{"compound": "CH3O-covered Mo(110)", "system": "1.12 nm² cell", "method": "RPBE//rev-vdW-DF2", "mean formation energy per adsorbate (11.6 per nm², against CH4(g), H2O(g) and H2(g)) [eV]": 1.43, "mean formation energy per adsorbate (12.5 per nm², against CH4(g), H2O(g) and H2(g)) [eV]": 1.62}
{"compound": "θ-TaN", "space_group": "P-6m2", "system": "r2SCAN structure", "method": "PBEsol", "remark": "its Fermi surface is small, so slight doping could change this greatly", "ballistic conductance per area (across the (0001) plane) [×10¹⁵ S/m²]": 0.0314, "ballistic conductance per area (across the (10-10) plane) [×10¹⁵ S/m²]": 0.0452, "ballistic conductance per area (across the (11-20) plane) [×10¹⁵ S/m²]": 0.0453, "ballistic conductance per area (across the (10-11) plane) [×10¹⁵ S/m²]": 0.0403}
{"compound": "gas-phase reaction CoCp(CO) + Si(NH2)(OSiH3)3 → CoH(NHSi(OSiH3)3)Cp(CO)", "system": "second reactant: a molecular model of an amino group on oxide; surface modeled: silicon oxynitride", "method": "PW6B95-D3(BJ)//ωB97X-D3(BJ)", "remark": "not checked against measurements", "activation enthalpy at 298 K (from separated reactants, triplet path) [kJ/mol]": 117.7}
{"compound": "4H-SiC", "system": "phosphorus at the carbon position (P_{C}), 4H polytype, charge +1, C3v symmetry", "method": "r²SCAN", "mean distance from P to 4 Si neighbours (for the defect's P) [Å]": 2.143, "net spin moment [μB]": 0}
{"compound": "low-cristobalite SiO2(101) (NH2 coverage: 4.9 nm⁻²)", "system": "band of the symmetric C-H stretch of CH3 bonded to C (3 modes per cell) at the reacting site after the step N-H* + Hf(NEtMe)4 → N-Hf(NEtMe)3* + HNEtMe, 1.6 nm² cell", "method": "rev-vdW-DF2", "remark": "not checked against measurements; one of several forms of this termination; the product may have lower forms", "infrared intensity (per cell, field normal to the surface) [km/mol]": 1.4}
{"compound": "amorphous SiCN:H with a hydrogen content of 39 at.% (simulation cell Si36N22C28H54)", "system": "reaction Si-C + NH3 → Si-NH2 + H-C of one molecule with one Si-C bond, at one 1.96 Å bond picked for a low transition state, with the attacked Si bonded to 1 N and 3 C, and the leaving C to 1 H and 3 Si at angles of 102°, 111° and 121° to the bond", "method": "r2SCAN on r2SCAN+rVV10 geometries", "remark": "not checked against measurements; the glass is a bond-switching model", "energy of the molecule beside the bond before it reacts (relative to the free gas and the empty glass) [eV]": -0.14}
{"compound": "solid Ru(C7H4BrO2)(acac)2 (C7H4BrO2 has SMILES O=c1ccc(Br)ccc1[O-])", "system": "molecular crystal, space group P21, 2 formula units per primitive cell", "method": "rev-vdW-DF2", "remark": "this method missed its lab check on differences between like compounds; this functional's sublimation energies depend on the pseudopotentials", "static sublimation energy (no vibrations) [kJ/mol]": 164.7, "sublimation enthalpy at 298 K (estimated as the static energy minus 2RT) [kJ/mol]": 159.7, "energy to separate the crystal into unrelaxed molecules [kJ/mol]": 171.9, "energy change of a free molecule on relaxing from its shape in the crystal [kJ/mol]": -7.2}
{"compound": "F at the Σ5 (210)[001] symmetric tilt grain boundary in fcc Rh", "system": "one solute atom per 0.81 nm²", "method": "PBEsol", "remark": "only its sign in r2SCAN was checked against measurements", "Rice-Wang change in the work of separation per solute atom (negative if embrittling) (solute left where the cleavage finds it) [eV]": -2.99}
{"compound": "NiSi", "space_group": "Pnma", "system": "free-standing 3.07 nm thick (100) film, 48 atomic layers, both faces Si-terminated and cut 0.87 Å above the next Ni layer", "method": "RPBE on rescaled r2SCAN geometries", "remark": "not checked against measurements", "excess energy over the bulk crystal (0 K) [eV/atom]": 0.094, "excess energy per nominal surface area (0 K) [J/m²]": 1.89}
{"compound": "removal of one hydrogen atom from an isolated CHFI2 molecule to leave CFI2", "method": "r2SCAN-D4//ωB97X-D3(BJ)", "remark": "not checked against measurements", "bond dissociation energy at 0 K [eV]": 3.76}
{"compound": "reaction CoCp(CO)2(g) + 2 SiH4(g) → CoSi2(s) + CpH(g) + 2 CO(g) + 7/2 H2(g)", "method": "optB88-vdW//rev-vdW-DF2", "remark": "this method missed its lab check, putting depositions too far uphill", "electronic reaction energy [eV]": 0.20, "reaction free energy with each gas at 1 bar (200 °C) [eV]": -1.96, "reaction free energy with each gas at 1 bar (300 °C) [eV]": -2.38, "reaction free energy with each gas at 1 bar (400 °C) [eV]": -2.80}
{"compound": "tetragonal (P42/nmc) Hf0.5Zr0.5O2 with Ca on 3.12% of the cation sites, compensating vacancies on 1.56% of the O sites and uncompensated vacancies on 1.56% of the O sites", "system": "stress-free, one quasi-random Zr16Hf15CaO62 cell", "method": "HSE06 on r2SCAN+rVV10 geometries", "remark": "not checked against measurements", "computed band gap (counting any defect levels) [eV]": 2.21}
{"compound": "polar orthorhombic (Pca21) Hf0.5Zr0.5O2 with Zn on 9.38% of the cation sites and compensating vacancies on 4.69% of the O sites", "system": "stress-free, one quasi-random Zr15Hf14Zn3O61 cell", "method": "LDA", "remark": "not checked against measurements", "Hill bulk modulus [GPa]": 199, "Hill shear modulus [GPa]": 82}
{"compound": "gas-phase reaction AlH2Me → AlH2 + Me", "method": "a collision-limit estimate on ωB97M(2)//PBE0-D3(BJ)", "remark": "not checked against measurements", "log10 of an upper bound on the high-pressure rate constant in s⁻¹ (200 °C)": -20.8, "log10 of an upper bound on the high-pressure rate constant in s⁻¹ (300 °C)": -14.1, "log10 of an upper bound on the high-pressure rate constant in s⁻¹ (400 °C)": -9.4}
{"compound": "W", "space_group": "Im-3m", "system": "free-standing 1.01 nm diameter [100] nanowire, 16 atoms per repeat", "method": "r²SCAN", "density of states at the Fermi level [states/(eV atom)]": 0.926}
{"compound": "the gas-phase reaction BiEt3 → BiHEt2 + C2H4", "method": "transition-state theory on r2SCAN-D4//PBE0-D3(BJ)", "remark": "not checked against measurements", "log10 of the high-pressure rate constant in s⁻¹ (200 °C)": -8.8, "log10 of the high-pressure rate constant in s⁻¹ (300 °C)": -4.8, "log10 of the high-pressure rate constant in s⁻¹ (400 °C)": -2.0}